Calculated properties

Q: What does r2SCAN+SOC give for the B19 VPt (001) surface (14.2-Å-thick slab) (remark: doubtful: it includes the strain energy of another functional's geometry)?
A: The specific surface energy is 2.15 J m⁻².

Q: What does HISS give for the Mn₃B₂ (101) surface [P4/mbm] (6.4-Å-thick slab) (remark: doubtful: it includes the strain energy of another functional's geometry)?
A: The specific surface energy is 2.18 J m⁻².

Q: What does r2SCAN+rVV10 give for the BaSbAsO₆ (112̄0) surface [P312] (5.1-Å-thick slab) (remark: doubtful: it includes the strain energy of another functional's geometry)?
A: The specific surface energy is 0.96 J m⁻².

Task: estimate the PET-MAD-S 1.6 (machine-learned potential) result for the K₂NaCdF₆ (100) surface [I4/m] (9.0-Å-thick slab).
Answer: specific surface energy 0.46 J m⁻²

Q: What does HSE06 give for the Rh₂NiZn₃ (101̄0) surface [P3̄m1] (7.2-Å-thick slab) (remark: doubtful: it includes the strain energy of another functional's geometry)?
A: The specific surface energy is 2.05 J m⁻².

Task: estimate the r2SCAN result for the InRhO₃ (001) surface [Pnma] (5.3-Å-thick slab).
Answer: specific surface energy 1.75 J m⁻²

Task: estimate the PBEsol result for the MoAlSb (100) surface [I4mm] (6.9-Å-thick slab).
Answer: specific surface energy 2.15 J m⁻²

Task: estimate the SevenNet-0 (machine-learned potential) result for the Y₃Sc₂InN₆ (010) surface [Cmmm] (21.3-Å-thick slab).
Answer: specific surface energy 1.00 J m⁻²

Q: What does WC give for a (0001)-oriented surface of heazlewoodite (Ni₃S₂) (9.3-Å-thick slab) (remark: doubtful: it includes the strain energy of another functional's geometry)?
A: The specific surface energy is 1.53 J m⁻².

Task: estimate the optPBE-vdW result for the PtPd₅ (100) surface [C2/m] (6.7-Å-thick slab) (remark: doubtful: it includes the strain energy of another functional's geometry).
Answer: specific surface energy 1.52 J m⁻²

Task: estimate the PBEsol result for the (001) surface of MgSc6Ir5 [Immm] (6.9 Å film).
Answer: specific surface energy 1.90 J m⁻²

Task: estimate the r2SCAN result for the InGaP₂ (010) surface [Cm] (8.0-Å-thick slab).
Answer: specific surface energy 0.76 J m⁻²